Calculated properties

Within DFT-LDA, polar orthorhombic (Pca21) HfO2 with Si on 6.25% of the cation sites and Sn on 6.25% of the cation sites (fully relaxed, single Hf28Si2Sn2O64 SQS) (remark: not checked against measurements; the polar phase is strongly distorted) is found to have an a-axis length of 5.229 Å, a cell length b of 4.954 Å and a c of 4.986 Å. Within r2SCAN meta-GGA, GaN in the NaCl (B1) structure containing 8.33% magnesium and 8.33% tin on the metal sites (fully relaxed, single Ga40Mg4Sn4N48 SQS) (remark: not checked against measurements) is found to have an a-axis length of 4.264 Å. Within r2SCAN+rVV10, zinc blende AlN doped with 4.17% Nd on the cation sites (fully relaxed, single Al46Nd2N48 SQS) (remark: not checked against measurements) is found to have an a-axis length of 4.410 Å. Within r2SCAN+rVV10, zinc blende GaN doped with 4.17% Dy on the cation sites (fully relaxed, single Ga46Dy2N48 SQS) (remark: not checked against measurements) is found to have an a-axis length of 4.521 Å. a cell of 16 CaO formula units in the NaCl structure with 1 Sr substituting for Ca (stress-free Im-3m cell, pseudocubic lattice parameters ordered a ≤ b ≤ c) was studied in DFT (PBEsol) (remark: not checked against measurements), where its unit-cell dimension a equals 4.789 Å, its unit-cell dimension b equals 4.789 Å, its lattice constant c equals 4.789 Å and its V/Z equals 27.46 Å³. layered hexagonal (held flat) AlN with Be on 18.8% of the cation sites and compensating vacancies on 6.25% of the N sites (stress-free, one quasi-random Al39Be9N45 cell) was studied in DFT-LDA (remark: not checked against measurements), where its a-axis length equals 3.251 Å and its c equals 4.042 Å. Within r2SCAN+rVV10, lanthanum-doped Hf0.25Zr0.75O2 in the polar Pca2_1 phase, La on 6.25% of cation sites with compensating V_O on 1.56% of O sites (fully relaxed, single Zr23Hf7La2O63 SQS) (remark: not checked against measurements) is found to have an a-axis length of 5.291 Å, a cell length b of 5.077 Å and a c of 5.118 Å. antimony-doped, titanium-deficient rutile TiO2 (4 Sb_Ti and 1 Ti vacancy per 16-formula-unit supercell) (stress-free C2/m cell, most stable ordering found, in the frame of the ideal rutile cell with a ≤ b) was studied in r2SCAN+rVV10 (remark: not checked against measurements; the rutile cell can't hold a distortion that may lower it), where its unit-cell dimension a equals 4.623 Å, its unit-cell dimension b equals 4.627 Å, its lattice constant c equals 2.990 Å, its V/Z equals 31.97 Å³ and its maximum lattice angle deviation from 90° equals 0.7 deg. Mg/Ta co-doped zinc-blende GaN (8.33% Mg and 4.17% Ta, as fractions of cation sites) (fully relaxed, single Ga42Mg4Ta2N48 SQS) was studied in DFT-LDA (remark: not checked against measurements), where its a-axis length equals 4.489 Å. Within r2SCAN+rVV10, Ca5Hf4O13 in the Ruddlesden-Popper structure (Cmc21 symmetry, no applied stress, a ≤ b in the frame of the ideal RP cell) is found to have a unit-cell dimension a of 3.992 Å, a unit-cell dimension b of 3.992 Å, a lattice constant c of 35.630 Å and a V/Z of 283.73 Å³. Mg-Si co-doped h-BN-like GaN (8.33% Mg, 8.33% Si of cation sites), constrained to be planar (+2% biaxial strain relative to the wurtzite phase's (0001) plane, one Ga40Mg4Si4N48 SQS cell) was studied in DFT (PBEsol) (remark: not checked against measurements), where its a-axis length equals 3.239 Å and its c equals 4.787 Å. the planar-constrained layered hexagonal phase of Al0.67Sc0.33N with 8.33% of the cations replaced by Hf and 8.33% of the anions by C (fully relaxed, single Al28Sc16Hf4C4N44 SQS) was studied in r2SCAN+rVV10 (remark: not checked against measurements), where its a-axis length equals 3.469 Å and its c equals 4.380 Å.